DFT results

compound  symmetry  case  functional  electron affinity [eV]  expt.
(1 0 0)-oriented Mg2 N4 Si1 Sn1 surface  I-4, #82  t_film = 4.7 Å  DFT (PBE)  3.34  -
(11-20)-oriented Ge3 Si1 Sn2 surface  P3m1, #156  film thickness: 8.4 Å, termination: H  r2SCAN meta-GGA  3.45  -
Hg2SeTe  P3m1  (11-20) surface, 6.6 Å film  DFT (PBEsol)  4.19  -
(1 1 0)-oriented rutile TiO2 surface  -  t_film = 6.4 Å  HSE06 hybrid DFT  4.49  TiO2 (rutile, P42/mnm): electron affinity = 3.9 eV (approximate)